Computed values

* Co [P63/mmc], in tension along [2-1-13], other stresses relaxed: DFT (PBEsol) (remark: past the first instability in PBEsol) magnetic moment (per 2-atom cell, at 8.8% tensile strain) 3.24 μB, magnetic moment (per 2-atom cell, at 10% tensile strain) 3.25 μB, magnetic moment (per 2-atom cell, at 10.6% tensile strain) 3.25 μB, magnetic moment (per 2-atom cell, at 11.2% tensile strain) 3.26 μB, magnetic moment (per 2-atom cell, at 11.9% tensile strain) 3.26 μB, magnetic moment (per 2-atom cell, at 12.5% tensile strain) 3.26 μB